Calculated properties

| crystal | space group | functional | compression modulus [GPa] | experiment |
|---|---|---|---|---|
| ordered In0.25Al0.75P | #215 | DFT-r2SCAN | 85 | - |
| CrBO3 (chromium orthoborate) | #167 | DFT-r2SCAN | 215 | - |
| Ga2ZnCo | #136 | DFT-r2SCAN | 114 | - |
| ZrBa7N6 | #60 | DFT-r2SCAN | 54 | - |
| Sc6GeS3 | #11 | DFT-r2SCAN | 85 | - |
| η-diiron carbide | - | DFT-r2SCAN | 238 | - |
| ZnCu2GeTe2S2 | #5 | r2SCAN+rVV10 | 70 | - |
| Fe6GaAl | Cmmm | DFT-r2SCAN | 172 | - |
| PtMo5Nb6 | #71 | DFT-PBEsol | 236 | - |
| layered perovskite TiLaNaO4 | - | DFT-r2SCAN | 123 | - |
| Au2InGaO4 | P-3m1 | DFT-r2SCAN | 155 | - |
| SrPb3S4 | R-3m | DFT-r2SCAN | 57 | - |
| CoHf4N2 | #63 | DFT-r2SCAN | 201 | - |
| MoAs (molybdenum monoarsenide) | #187 | DFT-r2SCAN | 196 | - |
| chalcopyrite zinc tin diphosphide | - | r2SCAN+rVV10 | 76 | bulk modulus = 69.4 GPa (chalcopyrite, 298 K) |
| PrTc4Si2 | Cmmm | DFT-r2SCAN | 166 | - |
| β-hafnium oxyphosphate | - | DFT-r2SCAN | 169 | - |
| Sr2Al2O5 | Ima2 | r2SCAN+rVV10 | 143 | - |
| Ti3GeO8 | #10 | DFT-r2SCAN | 237 | - |
| Ru3W | #187 | r2SCAN+rVV10 | 336 | - |
| NaPH2 (sodium phosphanide) | #15 | r2SCAN+rVV10 | 19 | - |
| BeFe2O4 | Pnma | r2SCAN+U | 205 | - |
| Zr5S7 | #2 | DFT-r2SCAN | 87 | - |
| CoAgBa2N2 | #47 | DFT-r2SCAN | 74 | - |
| Ga2Fe4Mn2C | #123 | DFT-r2SCAN | 127 | - |
| L10 NiFe | #123 | DFT-r2SCAN | 196 | - |
| Nb3AsTe3 | #176 | r2SCAN+rVV10 | 76 | - |
| BaHgSn2 | Cmcm | r2SCAN+rVV10 | 35 | - |
| TiSc2O5 | #62 | DFT-r2SCAN | 214 | - |
| NaLiTe | Pnma | DFT-r2SCAN | 26 | - |
| LaIrO5 | P-1 | DFT-r2SCAN | 68 | - |
| ScNi4P3 | P4/mmm | DFT-r2SCAN | 180 | - |